The (11-20) surface of Si2GeSn in R3m (4.1 Å film, hydrogen-capped) was studied in PBE, where its excess energy per unit surface area vs. the bulk and free H$_2$ molecules equals 0.166 J m⁻². Al-site Sn (site 4 of 4) in Al$_4$Se$_3$S in P3m1 (6.25% Sn doping) was studied in PBE+rVV10L (remark: doubtful: the moment doesn't fit the electron count, so bands are partly filled on this k-mesh), where its total spin moment per cell equals 0.552 Bohr magnetons and its maximum local spin moment equals 0.045 Bohr magnetons. The (11-20) surface of CdHgSSe in R3m (8.6 Å film) was studied in PBE+D3, where its electron affinity (EA) equals 4.60 eV. Within LAK, an AlScY$_2$O$_6$(11$\bar{2}$0) slab in P$\bar{6}$m2 (7.0 Å thick film) is found to have a computed direct gap E$_g$,dir of 3.676 eV. bcc iron was studied in PBE, where its net magnetization equals 2.18 μB per atom. Experimentally, it has a saturation moment per atom of 2.219 μB (bcc, extrapolated to 0 K). Within PBE+D3(BJ), TaHfSe$_4$ in P2/m is found to have a DOS within ~0.2 eV of E$_F$ of 0.354 states/eV per atom. Al$_7$Co in C2/m was studied in EAM (force field), where its compression modulus equals 83 GPa. Within MACE-MPA-0 (machine-learned potential), a neutral missing Si atom in ZnHgSiSe$_4$ in I$\bar{4}$ (35-atom cell, chemical potentials of the pure elements) is found to have a ΔE$_f$ of 2.40 eV. Within PBEsol, a ullmannite-type PdSbS(001) slab (9.4 Å thick film) (remark: doubtful: it includes the strain energy of another functional's geometry) is found to have an E$_{surf}$ of 0.67 J m⁻². Within PBE, the (11-20) surface of LuRuS2 in R-3m (5.8 Å film) is found to have an E$_{surf}$ of 0.85 J m⁻². a scheelite-type strontium molybdate(001) slab in I4$_1$/a (12.2 Å thick film) was studied in PBE, where its computed band gap equals 3.63 eV. A neutral missing N atom (next to 1 Si) in Zr$_3$Si$_3$N$_8$ in R3 (28-atom cell, chemical potentials of the pure elements) was studied in r2SCAN, where its ΔE$_f$ equals 3.47 eV. an AlGa$_2$P$_2$As(100) slab in I$\bar{4}$m2 (3.9 Å thick film) was studied in PBEsol, where its electron affinity (EA) equals 3.74 eV. The (11-20) surface of MgZnO2 in P3m1 (6.5 Å film) was studied in PBE, where its electron affinity (EA) equals 3.34 eV. Within PBEsol, the (001) surface of C54 TiSi2 in Fddd (6.4 Å film) is found to have a WF of 3.68 eV. Experimentally, TiSi2 (Fddd) has a work function of 3.95 eV. A neutral missing N atom in TaHfCN in R3m (28-atom cell, chemical potentials of the pure elements) was studied in r2SCAN (remark: doubtful: it includes the strain energy of another functional's geometry), where its ΔE$_f$ equals 2.72 eV.